Calculated properties

formula	space group	method	remark	theoretical binding energy of the exciton associated with the optical gap [eV]
chalcopyrite lithium gallium telluride	-	the Wannier-Mott model (on r²SCAN's masses and permittivity)	by the Wannier-Mott model	0.05
AlYN2	Pmc21, No. 26	the Wannier-Mott model (on r²SCAN's masses and permittivity)	by the Wannier-Mott model	0.12
FeSi-type ruthenium monosilicide	-	the Wannier-Mott model (on r²SCAN's masses and permittivity)	by the Wannier-Mott model	0.01
Ga2SiSe	I-42d, No. 122	the Wannier-Mott model (on r²SCAN's masses and permittivity)	by the Wannier-Mott model	0.01
Sc2GeTe4	P2/m, No. 10	the Wannier-Mott model (on r²SCAN's masses and permittivity)	by the Wannier-Mott model	0.01
In2GeSe	I-42d, No. 122	the Wannier-Mott model (on r²SCAN's masses and permittivity)	by the Wannier-Mott model	0.00
Ga2MgGeN4	Pmn21, No. 31	the Wannier-Mott model (on r²SCAN's masses and permittivity)	by the Wannier-Mott model	0.08
Al2CTe	I-42d, No. 122	the Wannier-Mott model (on r²SCAN's masses and permittivity)	by the Wannier-Mott model	0.03
TaAgSr2O6	P21/m, No. 11	the Wannier-Mott model (on r²SCAN's masses and permittivity)	by the Wannier-Mott model	0.20